r²SCAN+rVV10 predicts that the coincidence interface of B20 CoSi(001) with Ru(0001) (matched at 5:15 surface cells, rotated by 11.6°, Ru strained by 2.5% and -1.4%) (remark: not checked against measurements; an idealized interface; the interface was relaxed in a higher electronic state; its electronic or magnetic state is unsure) has a work of cleaving inside the CoSi, leaving its interfacial layer attached of 4.04 J/m². RPBE predicts that the coincidence interface of B20 CoSi(001) with N-terminated TiN(111) (matched at 6:15 surface cells, rotated by 0°, TiN strained by 1.5% and -2.4%) (remark: not checked against measurements; an idealized interface; the interface was relaxed in a higher electronic state; its electronic or magnetic state is unsure) has a work of cleaving inside the CoSi, leaving its interfacial layer attached of 3.04 J/m². RPBE predicts that the coincidence interface of B20 CoSi(001) with bcc Ta(110) (matched at 6:15 surface cells, rotated by 1°, Ta strained by 2.7% and -3.2%) (remark: not checked against measurements; an idealized interface; the interface was relaxed in a higher electronic state; its electronic or magnetic state is unsure) has a work of cleaving inside the CoSi, leaving its interfacial layer attached of 2.69 J/m².